Zn2Rh4TiGe (space group P4/mmm), lead atom occupying a germanium lattice site, substituted fraction x = 1/4 | HISS | density of states within about 0.4 eV of the Fermi level 0.228 states/eV per atom
PbSe2 (lead diselenide) (space group I4/mcm), (100) slab, 9.6 Å thick film | DFT-HSE06 | calculated band gap 0.30 eV
AgPt2Te3 (space group P-3m1), neutral tellurium-site vacancy, 36-atom supercell, referenced to the pure elements | DFT-r2SCAN | formation energy 2.56 eV
BaRuO3 (barium ruthenium trioxide) (space group Imma) | DFT-HSE06 | calculated band gap 0.00 eV
SnIr (space group P-3m1), titanium atom occupying a tin lattice site, substituted fraction x = 1/18 | r²SCAN+rVV10 | density of states within about 0.4 eV of the Fermi level 0.402 states/eV per atom
GaZnNi (space group P4_2/mmc), neutral zinc-on-nickel antisite defect, 24-atom supercell, referenced to the pure elements | DFT-r2SCAN | formation energy 1.38 eV
Sn2Sc6Si (space group P31m), niobium atom occupying a scandium lattice site (12-fold site), substituted fraction x = 1/18 | DFT-HSE06 | substitution energy 0.52 eV
ordered In0.25Ga0.75N (space group R3m), cadmium atom occupying an indium lattice site, substituted fraction x = 1/4 | DFT-HSE06 (remark: doubtful: it includes the strain energy of another functional's geometry) | substitution energy 2.61 eV
orthorhombic perovskite yttrium indate, (100) slab, 11.6 Å thick film | DFT-HSE06 | ionization energy 6.78 eV
MoTaZr2C4 (space group R3m) | r²SCAN+SOC (remark: doubtful: it includes the strain energy of another functional's geometry) | formation energy -0.70 eV per atom
Zn2NbHf (space group P4/mmm) | r²SCAN+D3(BJ)-ATM+SOC | density of states within about 0.4 eV of the Fermi level 0.563 states/eV per atom
RuCoNi (space group I4mm) | DFT-HSE06 (remark: doubtful: the run may have ended in a false, metastable or unconverged electronic or spin state) | density of states within about 0.4 eV of the Fermi level 0.405 states/eV per atom | spin polarisation near the Fermi level -19.64 % | largest spin moment on one atom 2.146 μB
ordered W0.875Mo0.125 (space group P-4m2), manganese atom occupying a tungsten lattice site (site 3 of 3), doped with 14.3% manganese | DFT-PBEsol | lattice constant a 4.969 Å | lattice constant c 4.942 Å | mean distance from the doped site to its 12 nearest neighbours 2.767 Å | change in volume per atom -4.050 %
TiCu2AgS4 (space group I-42m), selenium atom occupying a sulfur lattice site, substituted fraction x = 1/16 | optPBE-vdW | density of states within about 0.4 eV of the Fermi level 0.650 states/eV per atom
Cu2CoLa6Ba3 (space group P-31m) | PET-OMat-S (machine-learned potential) | highest zone-centre vibration of the computed cell 139.0 cm⁻¹
ordered Ba0.5Sr0.5Se0.5Te0.5 (space group R3m) | PET-OMAD-S (machine-learned potential) | bulk modulus 36 GPa